DFT results

1. AlIn3O6 in R3: MACE-MPA-0 (machine-learned potential) polycrystalline shear modulus in the Voigt-Reuss-Hill approximation 75.53 GPa, VRH Young's modulus 196.6 GPa, c11 295.6 GPa, c12 138.7 GPa, c13 100.5 GPa, c33 234.3 GPa